First-principles data

Formula  Symmetry  System  Method  Result  measured
K$_2$AgVSe$_4$  Fddd  -  r2SCAN+rVV10  mass density 4.10 g cm⁻³; decomposition energy ΔE$_d$ (compound minus competing phases) -21 meV atom⁻¹; atomisation energy per atom 3.58 eV atom⁻¹  -
InIr$_2$O$_6$  P2$_1$/m  -  SCAN  mass density 9.63 g cm⁻³  -
TaBSe  Cmcm  -  r2SCAN+rVV10  mass density 10.15 g cm⁻³; decomposition energy ΔE$_d$ (compound minus competing phases) 335 meV atom⁻¹; atomisation energy per atom 6.33 eV atom⁻¹; N(E$_F$) 0.35 per eV per atom  -
HoPtSi  Pnma  -  r2SCAN meta-GGA  mass density 11.74 g cm⁻³; decomposition energy ΔE$_d$ (compound minus competing phases) 7 meV atom⁻¹; N(E$_F$) 0.40 per eV per atom  -
NaCl-type YTe  -  -  r2SCAN+rVV10  mass density 6.22 g cm⁻³; atomisation energy per atom 4.97 eV atom⁻¹; N(E$_F$) 0.561 per eV per atom  -
HfMn6GaGe5  P6mm  -  r2SCAN meta-GGA  mass density 8.51 g cm⁻³; decomposition energy ΔE$_d$ (compound minus competing phases) 30 meV atom⁻¹; atomisation energy per atom 3.94 eV atom⁻¹; N(E$_F$) 0.31 per eV per atom  -
SrSb2  C2/m  -  r2SCAN meta-GGA  mass density 5.32 g cm⁻³; decomposition energy ΔE$_d$ (compound minus competing phases) 97 meV atom⁻¹; atomisation energy per atom 3.01 eV atom⁻¹; N(E$_F$) 0.33 per eV per atom  -
Y$_5$S$_6$  C2/m  -  r2SCAN meta-GGA  mass density 4.21 g cm⁻³; decomposition energy ΔE$_d$ (compound minus competing phases) -10 meV atom⁻¹; atomisation energy per atom 5.85 eV atom⁻¹; N(E$_F$) 0.37 per eV per atom  -
Sr$_2$InRuO$_6$  C2/m  -  r2SCAN meta-GGA  mass density 6.21 g cm⁻³; decomposition energy ΔE$_d$ (compound minus competing phases) -15 meV atom⁻¹; atomisation energy per atom 5.15 eV atom⁻¹  -
NaInSb  P-3m1  -  r2SCAN meta-GGA  mass density 4.55 g cm⁻³; decomposition energy ΔE$_d$ (compound minus competing phases) 36 meV atom⁻¹; atomisation energy per atom 2.38 eV atom⁻¹; N(E$_F$) 0.01 per eV per atom  -
PdTe2  P-3m1  -  rev-vdW-DF2  mass density 8.10 g cm⁻³; decomposition energy ΔE$_d$ (compound minus competing phases) -48 meV atom⁻¹; N(E$_F$) 0.50 per eV per atom  density = 8.3 g/cm³ (Cd(OH)2 (C6) type, single crystal, X-ray density)
HfMoC$_2$  R3m  -  r2SCAN meta-GGA  mass density 10.86 g cm⁻³; decomposition energy ΔE$_d$ (compound minus competing phases) 103 meV atom⁻¹; atomisation energy per atom 7.33 eV atom⁻¹; N(E$_F$) 0.02 per eV per atom  -
Zr  Im$\bar{3}$m  spin polarisation off  r2SCAN meta-GGA  mass density 6.56 g cm⁻³; atomisation energy per atom 5.57 eV atom⁻¹; N(E$_F$) 1.712 per eV per atom  Zr (P63/mmc): density = 6.44 g/cm³ (298 K), cohesive energy = 6.31 eV per atom (sublimation energy)
Ta2Cr2C3  R-3m  -  r2SCAN meta-GGA  mass density 10.76 g cm⁻³; atomisation energy per atom 6.92 eV atom⁻¹; N(E$_F$) 0.177 per eV per atom  -
HfZn2Al  P4/mmm  -  DFT (PBEsol)  mass density 8.80 g cm⁻³; decomposition energy ΔE$_d$ (compound minus competing phases) -14 meV atom⁻¹; N(E$_F$) 0.29 per eV per atom  -
NaOCN  R3m  -  r2SCAN+rVV10  mass density 1.99 g cm⁻³; decomposition energy ΔE$_d$ (compound minus competing phases) 97 meV atom⁻¹; atomisation energy per atom 5.18 eV atom⁻¹  density = 1.937 g/cm³ (F5_1 type)